A15 Nb3In by r²SCAN -> enthalpy of formation -0.1 eV per atom
Ce2MgNi2 [P4/mbm, No. 127] by r²SCAN -> enthalpy of formation -0.2 eV per atom